DFT results

| formula | symmetry | functional | computed onset above band gap [eV] | onset of direct absorption at 10 per μm [eV] | direct absorption at 589 nm [per μm] | efficiency of an ideal solar cell 0.5 μm thick by direct absorption [%] |
|---|---|---|---|---|---|---|
| Sr₃Mg₂Cu₂P₄ | No. 164 | r²SCAN shifted to the HSE06 gap | 0.89 | 2.39 | 2.9 | 11.6 |
| RbCrSnS₄ | No. 6 | r²SCAN+rVV10 shifted to the HSE06 gap | 0.56 | 3.18 | 0.00 | 8.7 |
| Cs₂PbZnO₄ | No. 82 | r²SCAN shifted to the HSE06 gap | 0.03 | 2.96 | 0.00 | 13.6 |
| Cs2SrPa2S7 | I4/mmm | r²SCAN+rVV10 shifted to the HSE06 gap | 0.43 | 2.62 | 0.00 | 10.3 |
| CeCdBr6 | C2/m | r²SCAN+rVV10 shifted to the HSE06 gap | 0.17 | 2.57 | 0.00 | 12.4 |
| K₂SnGeBr₆ | No. 146 | r²SCAN+rVV10 shifted to the HSE06 gap | 0.03 | 2.83 | 0.00 | 18.4 |
| CsVOBr₄ | No. 5 | r²SCAN+rVV10 shifted to the HSE06 gap | 0.03 | 2.37 | 2.2 | 23.5 |
| bismuth telluride (Bi₂Te₃) | No. 160 | r²SCAN+rVV10 shifted to the HSE06 gap | 0.49 | 1.64 | 60 | 17.6 |
| Ag₂O(SeO₄) | No. 58 | r²SCAN shifted to the HSE06 gap | 0.02 | 1.40 | 6.3 | 32.4 |
| K3Al2As3 | P21/m | r²SCAN+rVV10 shifted to the HSE06 gap | 0.29 | 2.56 | 0.00 | 13.7 |
| Sr₂AcTaN₄ | No. 31 | r²SCAN shifted to the HSE06 gap | 0.69 | 3.56 | 0.00 | 3.3 |
| HgCd3Te4 | I-42m | r²SCAN+rVV10 shifted to the HSE06 gap | 0.03 | 2.40 | 7.2 | 31.6 |
| Ba₃CaRhO₆ | No. 167 | r²SCAN shifted to the HSE06 gap | 0.14 | 1.75 | 1.2 | 18.4 |
| Sr₂ZnSbAs | No. 36 | r²SCAN+rVV10 shifted to the HSE06 gap | 1.13 | 2.15 | 9.3 | 7.5 |
| CsAcMnS4 | P21/m | r²SCAN+rVV10 shifted to the HSE06 gap | 0.03 | 2.31 | 1.2 | 27.8 |
| Ba2Mg12Ge7 | P-3 | r²SCAN shifted to the HSE06 gap | 0.29 | 1.42 | 54 | 8.5 |
| Rb2TlInO4 | P2/m | r²SCAN shifted to the HSE06 gap | 0.56 | 3.74 | 0.00 | 4.1 |
| SrOs₂F₁₁ | No. 140 | r²SCAN shifted to the HSE06 gap | 0.02 | 0.67 | 0.00 | 5.4 |
| CoP₂O₇ | No. 2 | r²SCAN+U shifted to the HSE06 gap | 0.09 | 2.59 | 0.00 | 14.5 |
| Li₃Y₂BiSe₆ | No. 12 | r²SCAN shifted to the HSE06 gap with spin–orbit coupling | 0.16 | 2.65 | 0.00 | 9.9 |
| Cs₂Rb₂RuO₄ | No. 12 | r²SCAN shifted to the HSE06 gap | 0.12 | 3.58 | 1.7 | 7.8 |
| Rb₂CaCdP₂ | No. 72 | r²SCAN+rVV10 shifted to the HSE06 gap | 0.34 | 2.69 | 1.0 | 16.7 |
| MgGa₂Te₄ | No. 82 | r²SCAN shifted to the HSE06 gap with spin–orbit coupling | 0.28 | 2.56 | 0.00 | 15.7 |
| nickel metavanadate (NiV₂O₆) | No. 162 | r²SCAN+U shifted to the HSE06 gap | 0.04 | 2.72 | 0.00 | 9.8 |